DFT results

Formula & Symmetry & Method & Result \\
\hline
Au$_3$Ag$_2$ & C2/m, no. 12 & HSE06 & atomic volume 17.6 Å³/atom \\
Ge$_2$SiC & P$\bar{4}$m2, no. 115 & PBEsol & near-Fermi-level density of states (DOS, window half-width ≈ 0.2 eV) 0.067 states/eV per atom \\